{"compound": "orthorhombic Pt₃Cu₂B", "space_group": "Cmcm, No. 63", "method": "r2SCAN+D4", "formation energy from the elements [eV per atom]": -0.2}